crystal & symmetry & method & result \\
\hline
Sr$_{2}$Pd$_{3}$Au & R$\bar{3}$m & r2SCAN meta-GGA & unscreened plasma energy of free electrons 3.95 eV; least unscreened plasma energy over polarisations 3.58 eV; lowest plasmon 7.55 eV; plasmonic quality −ε1/ε2 at 633 nm 0.12; sunlight absorbed by an opaque piece 44 %; daylight through a 10 nm film 26 % \\
FeCu3 & R-3m & r2SCAN meta-GGA & unscreened plasma energy of free electrons 7.23 eV; least unscreened plasma energy over polarisations 6.67 eV; lowest plasmon 11.02 eV; plasmonic quality −ε1/ε2 at 633 nm 0.74; sunlight absorbed by an opaque piece 28 %; daylight through a 10 nm film 31 % \\
La2MgZn3In4 & P-4m2 & r2SCAN meta-GGA & unscreened plasma energy of free electrons 3.99 eV; least unscreened plasma energy over polarisations 3.18 eV; lowest plasmon 11.96 eV; plasmonic quality −ε1/ε2 at 633 nm 0.08; sunlight absorbed by an opaque piece 41 %; daylight through a 10 nm film 21 % \\
Cu$_{3}$Ag & P4/nmm & r2SCAN meta-GGA & unscreened plasma energy of free electrons 8.80 eV; least unscreened plasma energy over polarisations 8.43 eV; plasmonic quality −ε1/ε2 at 633 nm 1.8; sunlight absorbed by an opaque piece 17 %; daylight through a 10 nm film 41 %; width of hyperbolic range 0.00 eV \\
Sc$_{2}$Ni$_{3}$ & Immm & r2SCAN meta-GGA & unscreened plasma energy of free electrons 3.72 eV; least unscreened plasma energy over polarisations 2.97 eV; lowest plasmon 11.05 eV; plasmonic quality −ε1/ε2 at 633 nm 0.14; sunlight absorbed by an opaque piece 41 %; daylight through a 10 nm film 23 % \\
Pd$_{2}$PTe$_{2}$ & P6$_{3}$/mmc & r2SCAN+rVV10 & unscreened plasma energy of free electrons 5.02 eV; least unscreened plasma energy over polarisations 4.88 eV; lowest plasmon 18.55 eV; plasmonic quality −ε1/ε2 at 633 nm 0.56; sunlight absorbed by an opaque piece 26 %; daylight through a 10 nm film 23 % \\
Ag2Zn3Al & C2/c & r2SCAN meta-GGA & unscreened plasma energy of free electrons 7.30 eV; least unscreened plasma energy over polarisations 6.84 eV; lowest plasmon 11.26 eV; plasmonic quality −ε1/ε2 at 633 nm 1.4; sunlight absorbed by an opaque piece 19 %; daylight through a 10 nm film 19 % \\
Ba2Pd6As3 & P-62m & r2SCAN meta-GGA & unscreened plasma energy of free electrons 2.44 eV; least unscreened plasma energy over polarisations 2.30 eV; lowest plasmon 11.07 eV; sunlight absorbed by an opaque piece 48 %; daylight through a 10 nm film 30 %; width of hyperbolic range 0.00 eV \\
PdAsSe & P2$_{1}$/c & r2SCAN meta-GGA & unscreened plasma energy of free electrons 3.35 eV; least unscreened plasma energy over polarisations 2.93 eV; lowest plasmon 19.19 eV; sunlight absorbed by an opaque piece 47 %; daylight through a 10 nm film 25 %; width of hyperbolic range 0.00 eV \\
Sc$_{4}$ZrAl$_{5}$ & P4/mmm & r2SCAN meta-GGA & unscreened plasma energy of free electrons 2.93 eV; least unscreened plasma energy over polarisations 2.23 eV; lowest plasmon 14.91 eV; plasmonic quality −ε1/ε2 at 633 nm 0.03; sunlight absorbed by an opaque piece 43 %; daylight through a 10 nm film 18 % \\
Ca$_{2}$Rh$_{3}$Ir$_{2}$B$_{4}$ & Fmmm & r2SCAN meta-GGA & unscreened plasma energy of free electrons 3.50 eV; least unscreened plasma energy over polarisations 3.20 eV; lowest plasmon 16.16 eV; plasmonic quality −ε1/ε2 at 633 nm 0.03; sunlight absorbed by an opaque piece 50 %; daylight through a 10 nm film 30 % \\
CaLaIrCu & Amm2 & r2SCAN meta-GGA & unscreened plasma energy of free electrons 3.52 eV; least unscreened plasma energy over polarisations 2.50 eV; lowest plasmon 9.31 eV; sunlight absorbed by an opaque piece 48 %; daylight through a 10 nm film 31 %; width of hyperbolic range 0.00 eV \\
Ba2NiCuZn6 & Fm-3m & r2SCAN meta-GGA & unscreened plasma energy of free electrons 3.82 eV; lowest plasmon 10.73 eV; sunlight absorbed by an opaque piece 47 %; daylight through a 10 nm film 16 %; mean interband ε2 from 800 to 2500 nm 13 \\
CaRhZn4 & Pmma & r2SCAN meta-GGA & unscreened plasma energy of free electrons 4.12 eV; least unscreened plasma energy over polarisations 3.26 eV; lowest plasmon 12.78 eV; plasmonic quality −ε1/ε2 at 633 nm 0.91; sunlight absorbed by an opaque piece 32 %; daylight through a 10 nm film 35 % \\
Zr$_{3}$Ru$_{4}$Sb & R$\bar{3}$m & r2SCAN meta-GGA & unscreened plasma energy of free electrons 2.43 eV; lowest plasmon 13.80 eV; sunlight absorbed by an opaque piece 48 %; daylight through a 10 nm film 18 %; width of hyperbolic range 0.00 eV; mean interband ε2 from 800 to 2500 nm 16 \\
Ca2PdCu3Ga4 & P-4m2 & r2SCAN meta-GGA & unscreened plasma energy of free electrons 5.87 eV; least unscreened plasma energy over polarisations 4.19 eV; lowest plasmon 13.11 eV; plasmonic quality −ε1/ε2 at 633 nm 1.2; sunlight absorbed by an opaque piece 25 %; daylight through a 10 nm film 33 % \\
LaYMg & Cmcm & r2SCAN meta-GGA & unscreened plasma energy of free electrons 2.72 eV; least unscreened plasma energy over polarisations 1.91 eV; lowest plasmon 11.06 eV; plasmonic quality −ε1/ε2 at 633 nm 0.35; sunlight absorbed by an opaque piece 36 %; daylight through a 10 nm film 24 % \\
Sc$_{3}$HfNi$_{8}$ & R3m & r2SCAN meta-GGA & unscreened plasma energy of free electrons 2.90 eV; least unscreened plasma energy over polarisations 2.60 eV; lowest plasmon 9.96 eV; plasmonic quality −ε1/ε2 at 633 nm 0.86; sunlight absorbed by an opaque piece 34 %; daylight through a 10 nm film 22 % \\
Ba$_{2}$Ag$_{3}$Sn & Fmmm & r2SCAN meta-GGA & unscreened plasma energy of free electrons 2.41 eV; least unscreened plasma energy over polarisations 1.09 eV; lowest plasmon 7.86 eV; plasmonic quality −ε1/ε2 at 633 nm 0.60; sunlight absorbed by an opaque piece 44 %; daylight through a 10 nm film 43 % \\
HfAlB$_{4}$ & Immm & r2SCAN meta-GGA & unscreened plasma energy of free electrons 5.88 eV; least unscreened plasma energy over polarisations 4.43 eV; lowest plasmon 21.10 eV; sunlight absorbed by an opaque piece 45 %; daylight through a 10 nm film 25 %; width of hyperbolic range 0.00 eV \\
InSnF$_{6}$ & Fm$\bar{3}$m & r2SCAN meta-GGA & unscreened plasma energy of free electrons 2.89 eV; lowest plasmon 1.55 eV; interband onset 1.59 eV; width of clear window above plasmon 0.04 eV; sunlight absorbed by an opaque piece 62 %; daylight through a 10 nm film 86 % \\
Ir$_{4}$Pt & Immm & r2SCAN meta-GGA & unscreened plasma energy of free electrons 8.34 eV; least unscreened plasma energy over polarisations 7.73 eV; plasmonic quality −ε1/ε2 at 633 nm 0.73; sunlight absorbed by an opaque piece 19 %; daylight through a 10 nm film 10 %; width of hyperbolic range 0.00 eV \\
Sc2N & R-3m & r2SCAN meta-GGA & unscreened plasma energy of free electrons 2.57 eV; least unscreened plasma energy over polarisations 0.55 eV; lowest plasmon 12.89 eV; sunlight absorbed by an opaque piece 56 %; daylight through a 10 nm film 53 %; width of hyperbolic range 0.00 eV \\
Fe$_{6}$CoRh & P4/mmm & r2SCAN meta-GGA & unscreened plasma energy of free electrons 5.42 eV; lowest plasmon 15.12 eV; plasmonic quality −ε1/ε2 at 633 nm 0.14; sunlight absorbed by an opaque piece 37 %; daylight through a 10 nm film 21 %; width of hyperbolic range 0.00 eV \\
Hf$_{3}$TaZn$_{2}$ & P4/mmm & r2SCAN meta-GGA & unscreened plasma energy of free electrons 4.14 eV; least unscreened plasma energy over polarisations 1.71 eV; lowest plasmon 16.85 eV; sunlight absorbed by an opaque piece 44 %; daylight through a 10 nm film 23 %; width of hyperbolic range 0.00 eV \\
Rh2Si2Tb & I4/mmm & r2SCAN meta-GGA & unscreened plasma energy of free electrons 4.36 eV; least unscreened plasma energy over polarisations 3.75 eV; lowest plasmon 16.96 eV; plasmonic quality −ε1/ε2 at 633 nm 0.14; sunlight absorbed by an opaque piece 42 %; daylight through a 10 nm film 30 % \\
Y$_{2}$MgSn & P4/mmm & r2SCAN meta-GGA & unscreened plasma energy of free electrons 3.60 eV; least unscreened plasma energy over polarisations 3.00 eV; lowest plasmon 13.01 eV; sunlight absorbed by an opaque piece 49 %; daylight through a 10 nm film 29 %; width of hyperbolic range 0.00 eV \\
ZrZnSi & P$\bar{6}$m2 & r2SCAN meta-GGA & unscreened plasma energy of free electrons 2.47 eV; least unscreened plasma energy over polarisations 2.37 eV; lowest plasmon 16.69 eV; sunlight absorbed by an opaque piece 47 %; daylight through a 10 nm film 23 %; width of hyperbolic range 0.00 eV \\
Ca$_{2}$Ir$_{4}$GaGe$_{3}$ & P$\bar{4}$m2 & r2SCAN meta-GGA & unscreened plasma energy of free electrons 4.00 eV; least unscreened plasma energy over polarisations 2.89 eV; lowest plasmon 18.55 eV; plasmonic quality −ε1/ε2 at 633 nm 0.10; sunlight absorbed by an opaque piece 41 %; daylight through a 10 nm film 28 % \\
MgNbCo$_{2}$ & Fm$\bar{3}$m & r2SCAN meta-GGA & unscreened plasma energy of free electrons 3.82 eV; lowest plasmon 15.31 eV; sunlight absorbed by an opaque piece 44 %; daylight through a 10 nm film 14 %; mean interband ε2 from 800 to 2500 nm 21 \\
Cu$_{2}$AgZn$_{2}$ & P4/mbm & r2SCAN meta-GGA & unscreened plasma energy of free electrons 7.13 eV; least unscreened plasma energy over polarisations 6.72 eV; lowest plasmon 11.05 eV; plasmonic quality −ε1/ε2 at 633 nm 0.68; sunlight absorbed by an opaque piece 27 %; daylight through a 10 nm film 25 % \\
tetradymite-type Hf$_{2}$PTe$_{2}$ & R$\bar{3}$m & r2SCAN+rVV10 & unscreened plasma energy of free electrons 3.87 eV; least unscreened plasma energy over polarisations 1.76 eV; lowest plasmon 18.58 eV; sunlight absorbed by an opaque piece 57 %; daylight through a 10 nm film 39 %; width of hyperbolic range 0.45 eV \\